DFT results

According to HISS, hexagonal CaCuP (P6_3/mmc) (remark: doubtful) has a calculated lowest direct bandgap of 1.864 eV.
According to r2SCAN+rVV10, orthorhombic LuWN3 (Ama2) has a calculated lowest direct bandgap of 2.156 eV.
According to r2SCANh, orthorhombic SrPbHf2O6 (Imm2) ([001] axis strained by +2%, remaining dimensions unchanged) has a calculated lowest direct bandgap of 4.889 eV.
According to DFT-HSE06, trigonal RbCu3Se2 (P-3m1) has a calculated lowest direct bandgap of 2.897 eV.
At the DFT-r2SCAN level, Bi3SbS3Te3 (Pm) (-2.4% uniaxial strain along [010]) shows a calculated lowest direct bandgap of 0.686 eV.
According to DFT-HSE06, tetragonal HfGeO4 (I-4m2) has a calculated lowest direct bandgap of 5.199 eV.
At the DFT-HSE06 level, monoclinic Cd2ZnO3 (Cc) shows a calculated lowest direct bandgap of 1.264 eV.
According to DFT-HSE06, orthorhombic GaAl2As3 (Imm2) has a calculated lowest direct bandgap of 2.321 eV.
At the mBEEF level, tetragonal MgZnSe2 (P-4m2) ((001) in-plane biaxial strain of +0.75%) shows a calculated lowest direct bandgap of 2.599 eV.
At the DFT-HSE06 level, monoclinic Lu2C3N6 (C2/m) shows a calculated lowest direct bandgap of 3.901 eV.
At the LDA+U level, rhombohedral Be3Zn2Se2Te3 (R3m) shows a calculated lowest direct bandgap of 1.173 eV.
According to DFT (LDA), trigonal AgSnGaF6 (P312) (P = 5 GPa) has a calculated lowest direct bandgap of 2.527 eV.